[HSE06 hybrid DFT] AlGa₇As₈ [F4̄3m], Ta interstitial, ordered alloy: shortest Ta–Ga bond length, q = +2 = 2.68 angstrom, shortest Ta–Ga bond length, q = +1 = 2.54 angstrom, shortest Ta–Ga bond length, q = 0 = 2.52 angstrom